crystal & symmetry & case & theory & remark & result \\
\hline
(112̄0) rhombohedral InAlTe₂ surface & #160 & 4.1 Å thin film & PBEsol & - & theoretical min. direct gap 0.625 eV \\
(110) orthorhombic Rb₂Co₂NiS₄ surface & #69 & 7.3 Å thin film & PBEsol & - & magnetic moment 0.37 μB/atom \\
(112̄0) rhombohedral SrRhF₆ surface & #166 & 10.8 Å thin film & PBEsol & - & magnetic moment 0.12 μB/atom \\
CaFeCoC2 & I-4m2 & (100) surface, 5.1 Å film & PBEsol & - & vacuum work function 4.23 eV \\
(100) tetragonal BaPdCuSb₂ surface & #129 & 4.7 Å thin film & r2SCAN+SOC & doubtful & density of states within about 0.2 eV of the Fermi energy 0.415 states/eV per atom \\
(101) tetragonal Sc₅Ru₄Ga surface & #123 & 9.4 Å thin film & HISS & doubtful: it includes the strain energy of another functional's geometry & surface energy γ 2.22 J/m² \\
rhombohedral Hf₂PSe₂ & #166 & 2D form, 1L & r2SCAN+D3(BJ) & doubtful & vacuum work function 5.19 eV \\
YSc2GaN4 & Pm & - & r2SCAN & - & theoretical largest energy gap near the Fermi level 2.211 eV; theoretical E_LUMO − E_HOMO 2.211 eV \\
L12 TaCo3 & Pm-3m & Cu substituting for Co, 1 in 24 & PBEsol & - & density of states within about 0.4 eV of the Fermi energy 1.041 states/eV per atom \\
triclinic Ag₂HgGeTeS₃ & #1 & - & PBE0 & - & theoretical bandgap energy 1.98 eV \\
orthorhombic Pd₃Sb₂ & #72 & - & PBEsol & - & volume 18.6 A^3/atom \\
rhombohedral Ta₁₇RuC₉ & #160 & - & LDA & - & density of states within about 0.4 eV of the Fermi energy 0.357 states/eV per atom \\
Heusler Co₂MnGa & - & Cd_Mn defect, 1 in every 8 substituted & PBEsol & - & density of states within about 0.4 eV of the Fermi energy 0.780 states/eV per atom; spin polarization near E_F 43.05 %; highest spin magnetic moment among all atomic sites 2.748 μB \\
(112̄0) trigonal In₄P₃As surface & #156 & 4.2 Å thin film & HISS & - & valence band maximum below the vacuum level 6.21 eV \\
(001) monoclinic GdBiO₄ surface & #14 & 3.9 Å thin film & PBEsol & - & highest spin magnetic moment among all atomic sites 6.819 μB \\
ZrTeS4 & C2/m & sheet, 1 layer & LDA & - & valence band maximum below the vacuum level 6.23 eV \\
MgAg2SnTe4 & I-4 & Si substituting for Sn, 1 in 5 & r2SCAN+SOC & doubtful: it includes the strain energy of another functional's geometry & substitutional energy 0.41 eV \\
Au4In2Sb & P21/m & neutral In-on-Sb antisite, 28-atom cell & r2SCAN & - & density of states within about 0.4 eV of the Fermi energy 0.367 states/eV per atom \\
(101) tetragonal NbMo₄Cr surface & #123 & 11.8 Å thin film & PBEsol & - & density of states within about 0.2 eV of the Fermi energy 0.797 states/eV per atom \\
MgBeZnTe3 & P3m1 & - & HISS+SOC & - & theoretical bandgap energy 2.79 eV \\
NaLaNiWO6 & P21/m & neutral O vacancy (site 2 of 4), 40-atom cell & PBEsol0 & - & theoretical largest energy gap near the Fermi level 1.524 eV; theoretical E_LUMO − E_HOMO 1.072 eV; net μ_spin per cell 6 μB; highest spin magnetic moment among all atomic sites 1.732 μB \\
triclinic Si₂₇PC₄ & #1 & long dopant–dopant distance & GFN1-xTB (tight binding) & doubtful: it includes the strain energy of another functional's geometry & energy of the pair relative to the two isolated defects 0.361 eV \\
trigonal SnPt₃SSe₇ & #156 & neutral V_Se defect (site 5 of 7), calculated in a cell of 48 atoms & rVV10 & - & density of states within about 0.4 eV of the Fermi energy 0.284 states/eV per atom \\
(010) monoclinic Ga₂SSeTe surface & #8 & 9.7 Å thin film & r2SCAN & - & electron affinity χ 3.75 eV \\